HSE06 gives SnVS3Se (P3m1) a computed energy band gap of 0.00 eV.
r2SCAN gives orthorhombic Hf5ZrGa2N2 (Amm2) a computed energy band gap of 0.00 eV.
HSE06+D3 predicts that orthorhombic carbon diselenide (CSe2) (Cmce) (under 1.5 GPa) has a computed energy band gap of 2.57 eV.
HSE06 gives rhombohedral Sc2ZnSnO6 (R3) a computed energy band gap of 4.86 eV.